Computed values

Task: estimate the r2SCAN+rVV10 result for LiCuCdSiSe4 (Pc).
Answer: volume 23.0 Å³/atom

Q: What does DFT-r2SCAN give for a (10-11) slab of CaAu3Al7 (R-3c)?
A: The surface energy is 1.21 J/m2.

Task: estimate the DFT-r2SCAN result for Sc5In7Pb8 (I4/m).
Answer: volume 25.3 Å³/atom

Task: estimate the DFT-r2SCAN result for Ni3CuN (Pm-3m) (spin-restricted).
Answer: formation energy -0.01 eV/atom